First-principles data

We ran DFT (r2SCAN) on a neutral hydrogen interstitial defect in AuHf [P4/nmm, #129] (supercell of 32 atoms) and found that its maximum displacement of a host atom from its unrelaxed position is 0.059 Å. When a neutral zirconium interstitial in Zr4Ag [I4/mmm, #139] (supercell of 25 atoms) is calculated with DFT (r2SCAN), the maximum displacement of a host atom from its unrelaxed position is 1.069 Å. We ran DFT (r2SCAN) on a neutral carbon interstitial defect in Zr2FePd9 [P4/mmm, #123] (supercell of 24 atoms) and found that its maximum displacement of a host atom from its unrelaxed position is 0.130 Å. We ran DFT (r2SCAN) on a neutral copper interstitial defect in Cs2SnCl4Br2 [I4/mmm, #139] (supercell of 36 atoms) and found that its maximum displacement of a host atom from its unrelaxed position is 0.251 Å. We ran DFT (r2SCAN) on a neutral N interstitial in La2PdAgGe2 [P-6m2] (24-atom cell) and found that its maximum displacement of a host atom from its unrelaxed position is 0.212 Å. We ran DFT (r2SCAN) on a neutral palladium vacancy (next to 2 Si) in Pd5Si [Cmcm, #63] (supercell of 36 atoms) and found that its maximum displacement of a host atom from its unrelaxed position is 0.091 Å. When a neutral ruthenium vacancy (site 2 of 2) in PbSnRu2O6 [R3, #146] (supercell of 30 atoms) is calculated with DFT (r2SCAN) (remark: doubtful: a reported test of magnetic order or of stability may not show what is said of it), the maximum displacement of a host atom from its unrelaxed position is 1.501 Å. When a neutral O interstitial in MgInAlO4 [Cm] (28-atom cell) is calculated with DFT (r2SCAN), the maximum displacement of a host atom from its unrelaxed position is 0.960 Å. We ran hybrid DFT (HSE06) on a neutral hydrogen interstitial defect in fluorite-type barium fluoride (supercell of 24 atoms) and found that its maximum displacement of a host atom from its unrelaxed position is 0.012 Å. When a neutral carbon interstitial defect in Ru3Co [P-6m2, #187] (supercell of 36 atoms) is calculated with DFT (r2SCAN), the maximum displacement of a host atom from its unrelaxed position is 0.180 Å. We ran DFT (r2SCAN) on a neutral helium interstitial defect in Rh2CuSi [P4/mmm, #123] (supercell of 32 atoms) and found that its maximum displacement of a host atom from its unrelaxed position is 0.178 Å. When a neutral scandium interstitial in Sc3Si5 [P31m, #157] (supercell of 24 atoms) is calculated with DFT (r2SCAN), the maximum displacement of a host atom from its unrelaxed position is 2.464 Å.